compound; space group; method; saturation magnetisation μ_0M_s [T]; electron spin polarisation at ε_F [%]
Y6IrCl10; P-1; r²SCAN+rVV10; 0.025; -84